Simulation summary

Crystal & Space group & System & Theory & Li binding energy (one added atom) [eV] & Intercalation voltage for one added Li atom [V] & Volume occupied by a single inserted Li atom [Å^3] & Δμ$_{tot}$ of the cell upon incorporation of a single Li atom [Bohr magnetons] \\
\hline
lithium lanthanum antimonide LiLaSb$_2$ & #129 & Li self-interstitial & r2SCAN+rVV10 & 0.99 & 0.99 & 9.6 & 0.00 \\